pristine TiN(100), surface Ti atom (bonded to H and 5 N; 0.1 Å below the adsorbate-free surface's top heavy atom) beside intact adsorbed AlHMe2, adsorbate coverage of 0.86 per nm²
functional: r2SCAN ΔSCF on r2SCAN+rVV10 geometries
remark: its lab check passed, but had no case like this; its calibration, in a metal, may not carry over
core-level Ti 2p3/2 binding energy (from the Fermi level, calibrated to one measured line): 454.74 eV

clean C54-TiSi₂(001) slab, surface Ti atom (bonded to 8 Si, and to Si and Br of the adsorbate; level with the adsorbate-free surface's top heavy atom; one of 2 alike) beside reacted SiBr4 (split into Br2Si (on Si and Ti) and 2 × Br (on Ti)), adsorbate coverage of 0.64 per nm²
functional: RPBE ΔSCF on r2SCAN+rVV10 geometries
remark: its lab check passed, but had no case like this; the thin slab distorts; the surface is metastable, as it has a lower form; its calibration, in a metal, may not carry over; other products may be lower
core-level Ti 2p3/2 binding energy (from the Fermi level, calibrated to one measured line): 453.79 eV

anatase TiO₂(001) hydroxylated to 4.7 terminal OH groups/nm², Ti atom (in C8H19O3Ti; bonded to 3 O, and to 2 O of the surface) of the adsorbed product of the step O-Ti(OtBu)3* + H2O → O-Ti(OH)(OtBu)2* + tBuOH (earlier: Ti(OtBu)4 binds at O-H and loses OtBu as tBuOH), adsorbate coverage of 0.78 per nm²
functional: HSE06 ΔSCF on r2SCAN+rVV10 geometries
remark: its lab check passed, but had no case like this; the real surface's full reconstruction is left out; its calibration, in a metal, may not carry over; the product may have lower forms; less sure for a transition metal in a compound
core-level Ti 2p3/2 binding energy (from the vacuum level of the adsorbate-free surface, calibrated to one measured line): 463.12 eV

Si₀.₅Ge₀.₅(100) with Si–OH and Ge–H on every dimer, alternating sides along the dimer row, Ti atom (in C6H18N3Ti; bonded to 3 N, and to O of the surface) of the adsorbed product of the step O-H* + Ti(NMe2)4 → O-Ti(NMe2)3* + HNMe2, adsorbate coverage of 0.82 per nm²
functional: PBEsol ΔSCF on r2SCAN+rVV10 geometries
remark: its lab check passed, but had no case like this; one random arrangement of the alloy; its calibration, in a metal, may not carry over; the product may have lower forms; less sure, as electrons probably drifted into a level that the hole pulls down; less sure for a transition metal in a compound
core-level Ti 2p3/2 binding energy (from the vacuum level of the adsorbate-free surface, calibrated to one measured line): 459.82 eV

Mo(110)/amorphous Al₂O₃/Mo(110) with an excess of 6.2 O atoms nm⁻², added Ti atom (bonded to 4 O at 1.87 to 2.00 Å and 2 Mo at 3.02 to 3.37 Å; 2.3 Å into the amorphous Al2O3 from the electrode's outer plane) at Ti on Al's site (2.3 Å into the amorphous Al2O3 from the electrode's outer plane) in a stack
functional: PBEsol ΔSCF on r2SCAN geometries
remark: atoms' shifts narrowly missed their lab check; one small model of the interface; the stack has a lower, rebuilt form; includes a wider rearrangement of the stack; atoms move off their sites; a final state screened by an electron from the metal, up to 1 eV under the poorly screened one; the oxide's binding energies are probably too high
core-level Ti 2p3/2 binding energy (from the Fermi level, calibrated to one measured line): 456.12 eV

orthorhombic Hf0.5Zr0.5O2 between TiN(111) electrodes, Ti atom (bonded to 5 N at 2.05 to 2.16 Å and 1 O at 2.18 Å; bonded to the added O; 2.4 Å into the electrode from the electrode's outer plane that the polarization points towards) at O on N's site (1.2 Å into the electrode from the electrode's outer plane that the polarization points towards) in a stack
functional: r2SCAN ΔSCF
remark: atoms' shifts narrowly missed their lab check; one small model of the interface; the stack's own moments are left out
core-level Ti 2p3/2 binding energy (from the Fermi level, calibrated to one measured line): 455.24 eV
core-level Ti 2p binding-energy shift (relative to the mean line inside the electrode without the defect): 0.12 eV

TiN(001)/amorphous ZrO₂/TiN(001) with an excess of 5.2 O atoms nm⁻², Ti atom (bonded to 1 O at 1.97 Å and 5 N at 2.10 to 2.15 Å; 2.0 Å from the defect's centre; in the electrode's outer plane) at an O vacancy (2.0 Å into the amorphous ZrO2 from the electrode's outer plane) in a stack
functional: PBEsol ΔSCF on r2SCAN geometries
remark: atoms' shifts narrowly missed their lab check; one small model of the interface; includes a wider rearrangement of the stack; atoms move off their sites; the defect has rebonded away from its first site
core-level Ti 2p3/2 binding energy (from the Fermi level, calibrated to one measured line): 456.16 eV
core-level Ti 2p binding-energy shift (relative to the mean line inside the electrode without the defect): 0.63 eV
initial-state part of the Ti 2p shift (relative to the mean line inside the electrode without the defect): 0.66 eV
final-state (screening) part of the Ti 2p shift (relative to the mean line inside the electrode without the defect): -0.03 eV

amorphous HfO₂ sandwiched between TiN(001) electrodes, Ti atom (bonded to 1 O at 2.01 Å and 5 N at 2.05 to 2.14 Å; bonded to the added O; in the electrode's outer plane) at interstitial O (1.9 Å into the amorphous HfO2 from the electrode's outer plane) in a stack
functional: PBEsol ΔSCF on r2SCAN geometries
remark: atoms' shifts narrowly missed their lab check; one small model of the interface; the stack has a lower, rebuilt form; includes a wider rearrangement of the stack; atoms move off their sites
core-level Ti 2p3/2 binding energy (from the Fermi level, calibrated to one measured line): 455.60 eV
core-level Ti 2p binding-energy shift (relative to the mean line inside the electrode without the defect): -0.01 eV
initial-state part of the Ti 2p shift (relative to the mean line inside the electrode without the defect): 0.01 eV
final-state (screening) part of the Ti 2p shift (relative to the mean line inside the electrode without the defect): -0.02 eV

uncovered (0001) face of titanium, surface Ti atom (bonded to 9 Ti, and to Cl and Hf of the adsorbate; 0.1 Å above the adsorbate-free surface's top heavy atom; one of 4 alike) beside reacted HfCl4 (split into Cl2Hf (on Ti) and 2 × Cl (on Ti)), adsorbate coverage of 0.84 per nm²
functional: r2SCAN ΔSCF on r2SCAN+rVV10 geometries
remark: its lab check passed, but had no case like this; other products may be lower
core-level Ti 2p3/2 binding energy (from the Fermi level, calibrated to one measured line): 453.72 eV
core-level Ti 2p3/2 binding-energy shift (relative to the substrate's own line): 0.00 eV
initial-state part of the Ti 2p3/2 shift (relative to the substrate's own line): 0.11 eV
final-state (screening) part of the Ti 2p3/2 shift (relative to the substrate's own line): -0.11 eV